Simulation summary

HSE06@PBE predicts that the (100) surface plane of ordered In0.5Al0.5N in Pna2_1 (5.8 Å thin film) has a computed band gap of 2.26 eV. Experimentally, In0.5Al0.5N (alloy, wurtzite, P63mc) has an optical gap of 2.56 eV (film, sputtered on sapphire, degenerate n-type 10^20-10^21 cm-3, Burstein-Moss shifted). DFT (PBEsol) gives the (110) surface plane of PdCo2 in I4/mmm (3.7 Å thin film) a computed band gap of 0.00 eV. HSEsol predicts that Be3PAs in Pmm2 has a computed band gap of 0.78 eV. HSE06@PBE gives the (111) surface of Na2O in Fm-3m (19.2 Å film) a computed band gap of 3.06 eV. HSE06@PBE predicts that the (010) surface of Cd3SeTe2 in Imm2 (13.5 Å film) has a computed band gap of 1.74 eV. DFT (PBEsol) gives Cd3S2Te in C2/m a computed band gap of 0.00 eV. HSE06@PBE predicts that the (11-20) surface plane of ordered Mg0.5Zn0.5O in P3m1 (8.2 Å thin film) has a computed band gap of 3.90 eV. Measurements on Mg0.5Zn0.5O (alloy) find a band gap of 4.5 eV (film). DFT (PBEsol) gives Mg2Zn3Cd3O8 in Pm a computed band gap of 0.50 eV.